r2SCAN ΔSCF run on wurtzite aluminum nitride (P6_3mc, #186), Ge–S defect pair (Ge(Al)–S(N)), charge -2, atom: S with 3 Al at 2.20 to 2.25 Å and 1 Ge at 2.32 Å, part of the defect (remark: such values missed their lab check, which had only other elements) finished: S 2p core-level binding energy shift relative to substitutional S on the N site in charge state +1 = -1.38 eV, initial-state contribution to the S 2p core-level shift relative to substitutional S on the N site in charge state +1 = -1.02 eV, final-state screening term in ΔE_B(S 2p) relative to S_N(q = +1) = -0.36 eV